DFT results

1. vacuum-separated Hf0.5Zr0.5O2 (101) slab containing 8 cation planes and constructed from the nonpolar orthorhombic structure (space group Pbcn), 3 H2O adsorbed on each side of the slab per 41 Å² cell, Hf and Zr on alternating planes, indexed to a 4.9 × 5.7 × 5.2 Å bulk cell: one-shot HSE06 on r2SCAN+rVV10 orbitals and geometries (remark: the same calculation in r2SCAN+rVV10 missed its lab check) surface energy per unit area (mean of both faces, relative to the crystal and free H2O at 0 K) -0.04 J/m^2
2. vacuum-separated HfO2 (011) slab containing 3 cation planes and constructed from the nonpolar orthorhombic structure (space group Pbcn), Miller indices referred to a 4.9 × 5.7 × 5.2 Å cell, clean surface: r2SCAN on r2SCAN+rVV10 geometries (remark: not checked against measurements; it may have no barrier to the lower form; only metastable) surface energy per unit area (mean of both faces) 2.00 J/m^2, energy with respect to the bulk monoclinic (P21/c) phase 1669.1 meV per cation, size of the vacuum-level shift from one face to the other 0.15 eV
3. a free-standing (210) film of 12 cation layers cut from antipolar orthorhombic (Pbca) ZrO2, indexed on a 10.1 × 5.3 × 5.1 Å cell, bare: PBEsol in Quantum ESPRESSO on r2SCAN+rVV10 geometries (remark: not checked against measurements) surface energy per unit area (mean of both faces) 1.52 J/m^2